Calculated properties

Within DFT-r2SCAN, the orthorhombic Nb4SiC2(130) surface (space group No. 63) is found to have a WF of 4.2 eV. Within G0W0@r2SCAN, rhombohedral LaGaO3 (space group R-3c) is found to have a one-shot GW band gap of 6.04 eV. Experimentally, LaGaO3 (orthorhombic perovskite, Pnma) has a band gap of 4.4 eV. Within r2SCAN+rVV10, orthorhombic SmTaB4 (space group No. 55) is found to have an E_form of -0.7 eV per atom. Within HSE06+D3, Er2SiI2 (space group R-3m) (remark: 4f levels left out) is found to have a calculated minimum direct band gap of 0.78 eV and a calculated energy gap including spin-orbit interaction of 0.20 eV. Within DFT-HSE06, cubic calcium pyroniobate (space group No. 227) is found to have a calculated minimum direct band gap of 2.93 eV and a calculated energy gap including spin-orbit interaction of 2.92 eV. Experimentally, Ca2Nb2O7 (phase not stated) has a band gap of 4.3 eV (powder). orthorhombic Cu3TaSe2S2 (space group No. 35) was studied in HSE06+D3, where its E_form equals -0.6 eV per atom. monoclinic lanthanum stannate (space group No. 11) was studied in DFT-HSE06, where its calculated minimum direct band gap equals 4.12 eV. Experimentally, La2Sn2O7 (cubic, Fd-3m) has an optical gap of 3.93 eV (hydrothermal powder, 13 nm crystallites, from absorption edge, UV-vis diffuse reflectance). orthorhombic Ba2MgAsP (space group No. 36) was studied in DFT-HSE06, where its hole Fermi surface complexity factor (HSE06) equals 1.0, its minimum effective mass of holes over all directions at the HSE06 level equals 0.42 m_e, its mh* in the heaviest direction (HSE06) equals 1.57 m_e, its smallest HSE06-calculated vertical energy distance from the hole band to the next band near the VB edge equals 0.08 eV, its assured hole Fermi surface complexity factor (HSE06) equals 1.0 and its assured hole density-of-states effective mass (HSE06) equals 0.74 m_e.